In the lab, ZnSiO3 (C2/c) shows a bulk modulus of 75 GPa (clinopyroxene HT-C2/c). Calculations on clinopyroxene ZnSiO3 (space group C2/c) with r2SCAN+rVV10 yield a bulk modulus of 98 GPa.
Calculations on NaAg7Ga8O16 (space group C2/m) with r2SCANh yield a formation energy of -1.48 eV/atom.
Calculations on AgMo6Se8 (space group R-3) with DFT (r2SCAN) yield a shear modulus of 13 GPa and a Young's modulus of 36 GPa.
Calculations on the (01-12) facet of sodium hexafluorobismuthate (NaBiF6) (space group R-3) with r2SCAN+rVV10 yield a semilocal electron affinity of 6.79 eV and a semilocal ionisation energy of 10.64 eV.